{"formula": "Ag2VSe4", "sg": "P-42m", "xc": "r2SCAN+rVV10", "phonon cutoff frequency [cm-1]": 371}